Simulation summary

compound	symmetry	system	functional	calculated minimum vertical band gap [eV]
InScRb2Br6	#146	lattice parameters set to K2ScInBr6 values	HSEsol+SOC	3.119